| crystal | space group | case | theory | remark | volume per atom [A^3/atom] |
|---|---|---|---|---|---|
| ErAgTe2 | P-421m | - | CHGNet 0.3.0 (machine-learned potential) | doubtful: it relaxed to a cell whose proportions differ from the given one's by over 8% | 30.2 |
| In2Cu3SnSb3 | Cm | -1.5% uniaxial strain along [010] | r²SCAN | - | 22.4 |